Calculated properties

SnF4 [I4/mmm] | r²SCAN+rVV10 shifted to the HSE06 gap | refractive index at 589 nm (E ⊥ c) 1.51 | c-axis refractive index at 589 nm 1.57
BaIrGa [P63/mmc] | r2SCAN meta-GGA | average interband ε₂ between 800 and 2500 nm 27